According to LAK with a full core hole on r²SCAN geometries, an O atom (of a hydroxyl; neighbours Zn at 1.90 Å (which has 4 O), Zn at 1.95 Å (4 O), Zn at 2.03 Å (5 O); H at 1.032 Å; 1.03 Å from the defect) at interstitial H (charge +1; as a hydroxyl; nearest metals Zn at 2.3 Å, Zn at 2.4 Å, Zn at 2.5 Å, Ga at 2.6 Å and In at 2.9 Å) in amorphous InGaZnO4 quenched at 3 K/ps (1 eV smearing, energy calibration from the experimental ZnO peak position) (remark: not checked against measurements; a learned potential made the glass; includes a lasting rearrangement of the glass) has an O K-edge absorption cross section at the 1st of 4 peaks of 1.19 Mb, an oxygen K-edge photoabsorption cross section at peak 2 of 4 of 1.17 Mb, an absolute height of the 3rd of 4 oxygen K-edge absorption peaks of 1.12 Mb and an absolute height of the 4th of 4 oxygen K-edge XAS peaks of 0.38 Mb.
At the DD-r²SCAN level, a phosphorus-for-oxygen substitution in ZnO (spin state with total moment 0 μB for defect charge +7 and 1 μB for defect charge +6) (remark: it has rearranged away from the named sites; the same atoms are lower as another defect; an unsure charge correction; from an extrapolated curve; such values missed their lab check) shows a Franck–Condon shift dFC in charge state +6, from the geometry of charge state +7 of 1.18 eV.
At the r²SCAN+rVV10 level, ZrO2:Ba (Pca2₁, 6.25% cation-site substitution, 3.12% of O sites vacant for charge balance) (epitaxially strained to the (001) plane of the polar phase at +2% biaxial strain, in its own lowest-energy orientation, single Zr30Ba2O62 SQS) shows a mean Ba charge state from Bader partitioning, positive for electron loss of 1.54 e, a mean Zr charge state from Bader partitioning, positive for electron loss of 2.68 e and a mean O charge state from Bader partitioning, positive for electron loss of -1.34 e.
At the r²SCAN level, interstitial O near the interface of SiO2 on the polar faces of Al0.25Ga0.75N (0.3 Å into the amorphous SiO2 from interface 2, the N face, (000-1), of Al0.25Ga0.75N against SiO2, bonded to 1 Ga + 1 O + 1 Si at charge +2, bonded to 1 Ga + 1 Si at charge -2, Fermi level at the VBM of Al0.25Ga0.75N, against O2 molecules) (remark: one site in one model; its depth differs with its charge; not checked against measurements) shows a formation energy for a defect charge of -1 of 2.81 eV.
According to r²SCAN+rVV10, a rhodium adatom on zinc (0001) (remark: the adatom is partly embedded, or the surface buckles under it) has a shortest interatomic distance to Zn at the equilibrium adsorption site (lowest in energy) of 2.24 Å, a vertical adatom height in the most favourable adsorption site, referenced to the clean surface's outermost atom of 1.30 Å, an atoms-in-molecules (AIM) charge at the lowest-energy site of -0.60 e and a magnitude of the Hirshfeld atomic spin population N↑ − N↓ of the adatom at the minimum-energy site of 0.00 Bohr magnetons.
According to PBEsol on HSE06 geometries, Li on Al's site next to Ti on Al's site in wurtzite AlN in P63mc (charge +1, spin 1, about C1 symmetry, nucleus: N with 3 Al at 1.89 to 1.90 Å and 1 Li at 2.28 Å, 3.45 Å from the atom with the most spin) (remark: the ground state is unsure) has a ¹⁴N isotropic hyperfine coupling constant of 6.46 MHz, a ¹⁴N dipolar HFCC A_dip (A∥ = A_iso + 2A_dip) of 12.4 MHz, an e²Qq/h (¹⁴N) of 3.82 MHz and a net unpaired spin inside the atomic Voronoi polyhedron of 0.550 electrons.
At the r²SCAN level, a vacancy of As next to interstitial H in zinc-blende GaAs in F-43m (net spin 1 μB at charge -1 and 0 μB at charge -2) (remark: one charge is never the lowest (negative U); the same atoms are lower as another defect; one vibration describes it poorly; such values missed their lab check) shows a 1D effective phonon energy ħΩ, charge -1, -1/-2 CCD of 9 meV, a Huang–Rhys factor S for relaxation in charge state -2 from the geometry of charge state -1 of 57 and a 1D effective phonon energy ħΩ, charge -2, -1/-2 CCD of 12 meV.
At the PBEsol level, cleavage through a sheet of Sn on Fe sites in the (100) plane of Fe in Im-3m, cubic (1 Sn per 4 primitive in-plane unit cells (planar density 3.22 × 10¹⁴ cm⁻²), electrically neutral cell, cleaved between layers initially 1.39 Å apart, Sn on the relaxed fracture surface) shows a Bader charge on Sn of 0.04 e, a shortest Sn-Fe interatomic distance of 2.71 Å, a Sn height above the topmost host atom of 0.51 Å and a local magnetic moment on Sn of 0.09 Bohr magnetons.
According to r²SCAN+rVV10, a shorted capacitor of tetragonal (P42/nmc) Hf0.5Zr0.5O2 (100) between O-ended IrO2(100) electrodes (8 cation planes thick, ordered alloy, clamped to the polar phase's lattice, pseudocubic indices, fourfold axis in the plane along the polar phase's long axis, rutile IrO2 strained to fit the film, abrupt single-domain model, at the narrower of its two interfaces) (remark: not checked against measurements; an electrode reconstructed; the film reconstructed here) has an areal number density of film Zr to electrode O contacts of 6.3 per nm², a closest Zr(film)···O(electrode) contact of 2.10 Å, a mean interfacial bond length between film Zr and electrode O of 2.22 Å, an areal number density of film Zr to electrode Ir contacts of 8.8 per nm², a closest Zr(film)···Ir(electrode) contact of 2.77 Å and a mean interfacial bond length between film Zr and electrode Ir of 3.39 Å.
According to r²SCAN+rVV10//rev-vdW-DF2, the reaction TiCp2* → Ti(Cp)* + (Cp)* on N/Ti-terminated TiN(100) (remark: this method puts whole depositions too far uphill) has an energy change of the surface reaction, each species adsorbed on its own of 0.19 eV.
At the PBEsol on HSE06 geometries level, a fluorine-for-oxygen substitution next to a fluorine-for-oxygen substitution in ordered Hf0.5Zr0.5O2 in Pc, monoclinic (polar orthorhombic phase, Hf and Zr in alternate (001) planes, charge +1, spin 1/2, on the O site with 1 Hf and 2 Zr at a mean 2.11 Å and the O site with 2 Hf and 1 Zr at a mean 2.11 Å, about C1 symmetry, nucleus: Zr with 7 O at 2.06 to 2.26 Å, 3.42 Å from the atom with the most spin) (remark: not checked against measurements; this charge is never the stable one) shows an e²qQ/h (⁹¹Zr) of -21.7 MHz.
At the harmonic transition-state theory on rev-vdW-DF2 level, the reaction SiCl* → Cl* + Si* on Si-terminated TaSi2(10-12) precovered with 11.8 Si per nm² (supercell area of 1.53 nm²) (remark: this method missed its lab check on clean surfaces' barriers; the surface itself rearranges; the layer rearranges into a higher form than its reference, and a lower one may exist) shows a log10 kf(200 °C) in s⁻¹ of 4.2, a log10 kf(300 °C) in s⁻¹ of 5.7, a log10 kf(400 °C) in s⁻¹ of 6.7 and a log10 of the reverse rate constant in s⁻¹ at 300 °C, per site at unit coverages of 3.3.
At the r²SCAN ΔSCF on r²SCAN+rVV10 geometries level, an O atom (bonded to C; one of 2 alike) of intact adsorbed CoCp(CO)2 on Ir(111) surface with a 1/4 ML (2×2) oxygen overlayer in fcc hollow sites (coverage = 0.98/nm2) (remark: not checked against measurements; at best metastable, as a reacted form is lower; a bond of the surface opens) shows an EB(O 1s) plus adsorbate-free surface work function, minus EB of O bonded to C in gaseous CoCp(CO)2 of -2.17 eV, an initial-state part of the O 1s shift (relative to O bonded to C in gaseous CoCp(CO)2, after adding the adsorbate-free surface's work function) of 0.51 eV and a final-state (screening) part of the O 1s shift (relative to O bonded to C in gaseous CoCp(CO)2, after adding the adsorbate-free surface's work function) of -2.68 eV.
At the r²SCAN + defect scattering theory level, oxygen in an interstitial position next to a calcium vacancy defect in CaSi2 in R-3m, rhombohedral (in a hole beside the vacant site) (remark: not checked against measurements; probably only metastable against splitting into two defects) shows an isotropic average of the dilute-limit defect resistivity per at.% of 71.5 μΩ cm per at.%, an a-axis residual resistivity per atomic percent in the dilute limit of 60.3 μΩ cm per at.% and a Δρ0,c per at.% in the dilute limit of 93.8 μΩ cm per at.%.
At the HSE06 ΔSCF on r²SCAN geometries level, an O atom (neighbours In at 2.09 Å (which has 5 O), In at 2.22 Å (6 O), In at 2.24 Å (6 O), In at 2.25 Å (6 O)) in amorphous InGaZnO_x (In/Ga/Zn molar ratio 10/1/1) (non-defective cell, melt-quench realization 5) (remark: not checked against measurements; a learned potential made the glass) shows a core-electron binding energy shift ΔCEBE of O 1s from the O mean in the defect-free film of 0.13 eV.
At the transition-state theory on r²SCAN+rVV10 level, the reaction H2O → OH* + H* (dissociative adsorption) on bare anatase TiO2(101) (1.16 nm² cell) (remark: this method missed its lab check on barriers) shows a log10 k for the surface reaction of the adsorbed reactant (k in s⁻¹, 100 °C) of 5.3, a log10 k for the surface reaction of the adsorbed reactant (k in s⁻¹, 200 °C) of 6.7, a log10 k for the surface reaction of the adsorbed reactant (k in s⁻¹, 300 °C) of 7.7 and a log10 k for the surface reaction of the adsorbed reactant (k in s⁻¹, 400 °C) of 8.3.